Task: estimate the r²SCAN result for Ag6Au5Ga (space group C2/m).
Answer: electrons per atom (filled shells, Ag 4d) 9.9, band centre from the Fermi level (filled shells, Ag 4d) -4.82 eV, electrons per atom (filled shells, Au 5d) 9.8, band centre from the Fermi level (filled shells, Au 5d) -4.45 eV, electrons per atom (filled shells, Ga 4s) 1.5 and band centre from the Fermi level (filled shells, Ga 4s) -6.45 eV